HSE06 hybrid DFT gives the Si–vacancy complex (Si_Al–V_N) in wurtzite AlN (P6_3mc, no. 186) (charge -1, spin 1/2, about Cs symmetry, nucleus: N with 1 Si at 1.87 Å and 3 Al at 1.90 to 1.93 Å, 4.13 Å from the atom with the most spin, mean of 2 alike) a principal component of A(¹⁴N) with the smallest absolute value of 7.94 MHz, a ¹⁴N A-tensor eigenvalue of intermediate magnitude of 7.99 MHz, a ¹⁴N hyperfine A-tensor eigenvalue with the largest absolute value of 10.3 MHz and a core contribution to A_iso(¹⁴N) of -0.56 MHz.